DFT results

BaB2P4 (space group C2, no. 5); DD-r2SCANH with spin-orbit coupling; offset of the lowest direct gap above the band gap computed with DD-r²SCANH: 0.43 eV
LiGaGeSe4 (space group I-4, no. 82); r2SCAN+rVV10; average volume per atom: 24.1 Å³/atom